Computed values

Si, H_i–Ag_Si, charge +1, spin 1/2, about C1 symmetry, nucleus: Si with 3 Si at 2.31 to 2.38 Å and 1 Ag at 2.40 Å, 4.16 Å from the atom with the most spin by r2SCAN on HSE06 geometries -> spin density integrated over the atom's Voronoi cell 0.088 electrons
an adatom of F on free-standing monolayer 1T-HfSe2 by r2SCAN+rVV10 (remark: depends on the cell's size; not checked against measurements) -> binding energy of the free neutral atom to the sheet (positive if bound) 3.08 eV
clean Ru(0001), (2,4-dimethylpentadienyl)(ethylcyclopentadienyl)ruthenium adsorbed on a full inhibitor layer of butanethiol (bound by BuSH → C4H9S* + ½ H2; 5.7 per nm²), less one molecule per cell,, A = 1.57 nm², P = 10 Pa by transition-state theory on rev-vdW-DF2//r2SCAN+rVV10 (remark: not checked against measurements; with estimated vibrations) -> log10 of the equilibrium site occupancy (fraction of sites) by the intact molecule at 250 °C, neglecting reactions -10.5
amorphous InGaZnO4 (cooled at 270 K/ps), In atom (bonded to 6 O; 3.97 Å from the defect) at an O vacancy holding one H (charge -1; as H on metal; the missing O was bonded to 2 In and 2 Ga; nearest metals Ga at 2.1 Å, In at 2.4 Å, Ga at 2.4 Å, In at 2.8 Å and In at 3.2 Å) by DFT-r2SCAN (remark: such values missed their lab check, which had only other elements; a learned potential made the glass; it may ionize in a larger cell; metals trap two of the electrons, and in HSE06 such forms are almost never as stable as charge +1; includes a lasting rearrangement of the glass) -> ¹¹⁵In NQCC (C_Q) 187 MHz, electric field gradient asymmetry parameter 0.68
gas-phase dissociation SbMe2(iPr) → SbMe2 + iPr by r2SCAN-D4//ωB97X-D3(BJ) (remark: not checked against measurements) -> bond dissociation energy at 0 K 1.98 eV
TiN(100) (clean surface), reaction MoCl5 → MoCl5* (between the inhibitors) at a full inhibitor layer of methanethiol (bound by MeSH → CH3S* + ½ H2; 6.2 per nm²), less one molecule per cell,, A = 1.78 nm², P = 10 Pa by transition-state theory on r2SCAN+rVV10 (remark: not checked against measurements; from a constrained structure, not a true saddle; its electronic state is in doubt; the adsorbed precursor is ionized, so this holds only at about one per cell; the product can fall back, so it assumes a further step that takes 1 s; the top may be a constrained point on the way into the layer; with estimated vibrations) -> log10 of the net turnover frequency in s⁻¹ at 250 °C, neglecting competing reactions 4.1, log10 of the net turnover frequency in s⁻¹ at 400 °C, neglecting competing reactions 3.4, log10 of the net turnover frequency in s⁻¹ at 550 °C, neglecting competing reactions 0.1
2H-WSe2, Ar_i defect by r2SCAN+rVV10 with HSE06 band edges (remark: a lower state may be missing) -> sole stable charge state 0.00 e
monoclinic HfO2 (P21/c), P_Hf defect, defect charge of -1 by DFT-r2SCAN (remark: such values missed their lab check) -> initial-state O 1s core-level shift ΔE_B with respect to the perfect crystal for the atom at 1.6 Å from the defect centre 0.70 eV, mean initial-state O 1s binding energy shift of 2 atoms at 1.7 Å from the defect centre, relative to the pristine crystal 0.76 eV, initial-state O 1s core-level shift ΔE_B with respect to the perfect crystal for the atom at 2.7 Å from the defect centre -0.80 eV, initial-state O 1s BE shift vs. pristine bulk (one atom at 2.8 Å from the defect center, lower-valued of 2 distinct environments there) -0.92 eV, average initial-state O 1s core-level shift (CLS, binding-energy scale) from pristine bulk for 2 atoms in the shell 2.8 Å from the defect center, higher in value of the shell's 2 environments -0.78 eV, initial-state O 1s core-level shift ΔE_B with respect to the perfect crystal for the atom at 3.3 Å from the defect centre -0.07 eV